First-principles data

r2SCAN meta-GGA gives Y on Hf's site next to interstitial H in HfO2 [Pca21] (charge +1, C1 symmetry, local vibrational mode: the 2nd highest of 2, a bend or wag of H across its bond to O) a harmonic vibrational frequency of 965 cm^-1 and a harmonic frequency ω with an O atom 0.97 Å away from the defect's H labeled as ¹⁸O instead of ¹⁶O of 963 cm^-1.
r²SCAN on HSE06 geometries gives the copper interstitial next to germanium at the silicon position in alpha-quartz silicon(IV) oxide [No. 154] (charge 0, spin 1/2, about C1 symmetry, nucleus: O with 1 Si at 1.60 Å and 1 Ge at 1.77 Å, 3.44 Å from the atom with the most spin) (remark: this charge is never the stable one) a nuclear quadrupole coupling constant of ¹⁷O of -5.76 MHz and an integrated spin magnetization in the atom's Voronoi volume of 0.037 electrons.